Computed values

ScTi3In3(10-10) slab in P63/m, 14.2 Å slab; r2SCAN+D3(BJ)-ATM; density of states within about 0.2 eV of the Fermi level: 1.071 states/eV per atom
Ba3Al2Sn2, (100) surface slab, t ≈ 11 Å, outermost Al atoms replaced with In; HSE06 hybrid DFT; density of states within about 0.2 eV of the Fermi level: 0.865 states/eV per atom
TaIr5(100) slab in Cmmm, 3.9 Å slab; DFT (PBEsol); density of states within about 0.2 eV of the Fermi level: 1.513 states/eV per atom
ZrAg2In(110) slab in P4mm, 6.8 Å slab; MS-PBEl; density of states within about 0.2 eV of the Fermi level: 0.628 states/eV per atom
ZrPt7Ge2 in I4/mmm; r2SCAN meta-GGA; density of states within about 0.2 eV of the Fermi level: 0.249 states/eV per atom
Lu2Au2In(100) slab in P4/mbm, 7.7 Å slab; r2SCAN meta-GGA (remark: doubtful); density of states within about 0.2 eV of the Fermi level: 0.623 states/eV per atom
RhPt8Pd2 in C2/m, (100) surface, 20.3 Å film; HSE06 hybrid DFT; density of states within about 0.2 eV of the Fermi level: 1.120 states/eV per atom
TaNb2Ge2(101) slab in P4/mbm, 9.4 Å slab; r2SCAN+SOC; density of states within about 0.2 eV of the Fermi level: 0.517 states/eV per atom
Sc2FeIn(110) slab in P4/mmm, 9.0 Å slab; DFT-LDA (remark: doubtful); density of states within about 0.2 eV of the Fermi level: 1.106 states/eV per atom
Nb5Ge(010) slab in Cmmm, 13.5 Å slab; vdW-DF; density of states within about 0.2 eV of the Fermi level: 1.131 states/eV per atom
half-Heusler TiNiSb(110) slab, 8.3 Å slab; v2-sregTM; density of states within about 0.2 eV of the Fermi level: 0.605 states/eV per atom
SrAg2GaSn(010) slab in Imm2, 4.5 Å slab; vdW-DF3-opt2; density of states within about 0.2 eV of the Fermi level: 0.586 states/eV per atom
La6PS5(010) slab in C2/m, 6.2 Å slab; r2SCAN+SOC (remark: doubtful); density of states within about 0.2 eV of the Fermi level: 0.401 states/eV per atom
Mg2Rh3In in Cmmm, (100) surface, 11.0 Å film; r2SCAN meta-GGA; density of states within about 0.2 eV of the Fermi level: 0.460 states/eV per atom
YFeSi(100) slab in P4/nmm, 8.0 Å slab; AM05; density of states within about 0.2 eV of the Fermi level: 1.103 states/eV per atom; spin polarisation near the Fermi level: -32.10 %; largest spin moment on one atom: 1.065 μB
PdNi2Si4 in R-3m; r2SCAN meta-GGA; density of states within about 0.2 eV of the Fermi level: 0.252 states/eV per atom
Sb5Se5S2(100) slab in C2/m, 19.7 Å slab; HSE06 hybrid DFT; density of states within about 0.2 eV of the Fermi level: 0.267 states/eV per atom
Nb2CuCS2 in P3m1; vdW-DF3-opt1; density of states within about 0.2 eV of the Fermi level: 0.279 states/eV per atom
MnCoGe(10-10) slab in P63/mmc, 7.0 Å slab; DFT (PBEsol); density of states within about 0.2 eV of the Fermi level: 0.831 states/eV per atom; spin polarisation near the Fermi level: -18.61 %; largest spin moment on one atom: 2.641 μB
InNiSb in F-43m, (110) surface, 10.9 Å film; SG4; density of states within about 0.2 eV of the Fermi level: 0.415 states/eV per atom
FeIr2Pd in R-3m; HSE06 hybrid DFT; density of states within about 0.2 eV of the Fermi level: 0.625 states/eV per atom; spin polarisation near the Fermi level: -13.66 %; largest spin moment on one atom: 3.479 μB
GaSn2Sb(110) slab in I-42d, 11.2 Å slab; HSE06 hybrid DFT; density of states within about 0.2 eV of the Fermi level: 0.071 states/eV per atom
HfTi2Ga2 in P4/mbm, (100) surface, 10.8 Å film; WC; density of states within about 0.2 eV of the Fermi level: 1.228 states/eV per atom
Rh2PdSn in I4/mmm, (100) surface, 4.1 Å film; r2SCAN+rVV10; density of states within about 0.2 eV of the Fermi level: 1.608 states/eV per atom